Computed values

formula  space group  functional  enthalpy of mixing ΔH_mix from the Cm end members InGa2As2Sb and InAl2As2Sb [meV/atom]
monoclinic InAlGaAs2Sb  Cm  vdW-DF2  4.864